Computed values

We ran MACE-MPA-0 (machine-learned potential) on ZnIn5 in R32 (remark: without LO-TO splitting) and found that its highest-frequency Γ mode without LO–TO splitting is 110 cm-1.